Computed values

compound, space group, case, method, remark, result
alpha-quartz silica, P3₂21, "vacancy on the O sublattice neighboring P replacing Si, charge 0, spin 1/2, about C1 symmetry, nucleus: O with 2 Si at 1.62 to 1.64 Å, 1.64 Å from the atom with the most spin", PBEsol on HSE06 geometries, -, isotropic ¹⁷O hyperfine coupling a -42.5 MHz; axial ¹⁷O hyperfine coupling b (A∥ = a + 2b) -3.07 MHz; quadrupole coupling eQVzz/h of ¹⁷O -5.42 MHz; net spin on the atom (in its Voronoi cell) 0.023 electrons
monoclinic hafnium oxide, -, "H interstitial neighboring C replacing O, charge 0, spin 1/2, on the O site with 3 Hf at a mean 2.08 Å, about C1 symmetry, nucleus: O with 4 Hf at 2.12 to 2.25 Å, 2.62 Å from the atom with the most spin", r²SCAN on HSE06 geometries, this charge is never the stable one; in a test radical the isotropic part was over 25% off the all-electron value, isotropic ¹⁷O hyperfine coupling a -8.43 MHz; axial ¹⁷O hyperfine coupling b (A∥ = a + 2b) -4.02 MHz
β-gallium oxide, C2/m, "H interstitial neighboring C replacing O, charge 0, spin 1/2, on the O site with 3 Ga at a mean 1.91 Å, about Cs symmetry, nucleus: O with 3 Ga at 1.83 to 1.97 Å, 3.03 Å from the atom with the most spin, mean of 2 alike", DFT-HSE06, this charge is never the stable one, isotropic ¹⁷O hyperfine coupling a -20.0 MHz; axial ¹⁷O hyperfine coupling b (A∥ = a + 2b) -7.30 MHz; quadrupole coupling eQVzz/h of ¹⁷O 5.52 MHz; field-gradient asymmetry η 0.34; net spin on the atom (in its Voronoi cell) 0.044 electrons; net s spin on the atom (in its PAW sphere) 0.003 electrons
MgO, Fm-3m, "vacancy of Mg, charge -1, spin 1/2, about C4v symmetry, nucleus: O with 5 Mg at 2.14 to 2.22 Å, with the most spin", DD-PBE0 on HSE06 geometries, "HSE06, which gave the structure, may spread the hole too far", isotropic ¹⁷O hyperfine coupling a -53.5 MHz; axial ¹⁷O hyperfine coupling b (A∥ = a + 2b) -124 MHz; quadrupole coupling eQVzz/h of ¹⁷O -15.7 MHz; net spin on the atom (in its Voronoi cell) 0.840 electrons
IGZO, P2/m, "N replacing O neighboring F replacing O, Ga and Zn ordered in rows, charge +1, spin 1/2, on the O site with 2 Ga and 2 Zn at a mean 2.03 Å and the O site with 3 In and 1 Zn at a mean 2.12 Å, about Cs symmetry, nucleus: O with 1 Ga at 1.96 Å and 3 In at 2.19 to 2.24 Å, 2.81 Å from the atom with the most spin, mean of 2 alike", DD-PBE0 on HSE06 geometries, -, isotropic ¹⁷O hyperfine coupling a -7.71 MHz; axial ¹⁷O hyperfine coupling b (A∥ = a + 2b) -4.57 MHz; quadrupole coupling eQVzz/h of ¹⁷O -1.39 MHz; net spin on the atom (in its Voronoi cell) 0.024 electrons
B4 zinc oxide, -, "vacancy on the Zn sublattice neighboring Mg replacing Zn, charge +1, spin 3/2, about Cs symmetry, nucleus: O with 2 Zn at 1.91 Å and 1 Mg at 1.92 Å, 3.44 Å from the atom with the most spin", r²SCAN on HSE06 geometries, in a test radical the isotropic part was over 25% off the all-electron value, isotropic ¹⁷O hyperfine coupling a -10.1 MHz; axial ¹⁷O hyperfine coupling b (A∥ = a + 2b) -9.28 MHz
α-Al2O3, R-3c, "As on Al's site, charge +1, spin 1/2, about C3 symmetry, nucleus: O with 3 Al at 1.89 to 2.02 Å and 1 As at 2.00 Å, 2.0 Å from the atom with the most spin, mean of 3 alike", DD-PBE0 on HSE06 geometries, this charge is never the stable one, isotropic ¹⁷O hyperfine coupling a -46.0 MHz; axial ¹⁷O hyperfine coupling b (A∥ = a + 2b) -14.3 MHz; net spin on the atom (in its Voronoi cell) 0.080 electrons
rutile tin dioxide, -, "Ga replacing Sn, charge +1, spin 1, about C2v symmetry, nucleus: O with 1 Ga at 1.98 Å and 2 Sn at 2.09 Å, 2.8 Å from the atom with the most spin, mean of 2 alike", r²SCAN on HSE06 geometries, in a test radical the isotropic part was over 25% off the all-electron value, isotropic ¹⁷O hyperfine coupling a -4.89 MHz; axial ¹⁷O hyperfine coupling b (A∥ = a + 2b) -4.91 MHz
rutile titanium dioxide, -, "Cu replacing Ti, charge +2, spin 5/2, about C1 symmetry, nucleus: O with 3 Ti at 1.92 to 2.09 Å, 3.49 Å from the atom with the most spin, mean of 2 alike", r²SCAN on HSE06 geometries, "a lower, rearranged state exists; in a test radical the isotropic part was over 25% off the all-electron value", isotropic ¹⁷O hyperfine coupling a -3.45 MHz; axial ¹⁷O hyperfine coupling b (A∥ = a + 2b) 1.46 MHz
c-indium oxide, -, "Co replacing In, charge 0, spin 2, on the In site with 6 O at a mean 2.18 Å, about S6 symmetry, nucleus: O with 4 In at 2.14 to 2.21 Å, 4.52 Å from the atom with the most spin, mean of 6 alike", DD-PBE0 on HSE06 geometries, -, isotropic ¹⁷O hyperfine coupling a -0.36 MHz; axial ¹⁷O hyperfine coupling b (A∥ = a + 2b) -0.29 MHz; quadrupole coupling eQVzz/h of ¹⁷O 1.32 MHz; net spin on the atom (in its Voronoi cell) 0.005 electrons
argutite (germanium dioxide), -, "Cu replacing Ge, charge -1, spin 1, about D2h symmetry, nucleus: O with 3 Ge at 1.89 Å, 4.35 Å from the atom with the most spin, mean of 2 alike", r²SCAN on HSE06 geometries, in a test radical the isotropic part was over 25% off the all-electron value, isotropic ¹⁷O hyperfine coupling a -5.13 MHz; axial ¹⁷O hyperfine coupling b (A∥ = a + 2b) -1.52 MHz
monoclinic zirconia, P2₁/c, "As replacing Zr, charge 0, spin 1/2, about C1 symmetry, nucleus: O with 1 As at 1.78 Å and 2 Zr at 2.18 to 2.25 Å, 1.78 Å from the atom with the most spin", DFT-HSE06, this charge is never the stable one, isotropic ¹⁷O hyperfine coupling a -38.6 MHz; axial ¹⁷O hyperfine coupling b (A∥ = a + 2b) -15.7 MHz; quadrupole coupling eQVzz/h of ¹⁷O -7.26 MHz; field-gradient asymmetry η 0.25; net spin on the atom (in its Voronoi cell) 0.089 electrons; net s spin on the atom (in its PAW sphere) 0.005 electrons
HZO, Pc, "Ga replacing Hf, polar orthorhombic phase, Hf and Zr in alternate (001) planes, charge +1, spin 1, about C1 symmetry, nucleus: O with 1 Ga at 2.01 Å, 1 Zr at 2.35 Å and 1 Hf at 2.47 Å, with the most spin", DFT-HSE06, "a lower, rearranged state exists", isotropic ¹⁷O hyperfine coupling a -27.1 MHz; axial ¹⁷O hyperfine coupling b (A∥ = a + 2b) -64.6 MHz; quadrupole coupling eQVzz/h of ¹⁷O -13.8 MHz; field-gradient asymmetry η 0.36; net spin on the atom (in its Voronoi cell) 0.895 electrons; net s spin on the atom (in its PAW sphere) 0.013 electrons
sinoite (disilicon dinitride oxide), -, "vacancy on the Si sublattice, charge +1, spin 1/2, about C1 symmetry, nucleus: O with 1 Si at 1.64 Å, with the most spin", r²SCAN on HSE06 geometries, the state is in doubt; in a test radical the isotropic part was over 25% off the all-electron value, isotropic ¹⁷O hyperfine coupling a -78.0 MHz; axial ¹⁷O hyperfine coupling b (A∥ = a + 2b) -111 MHz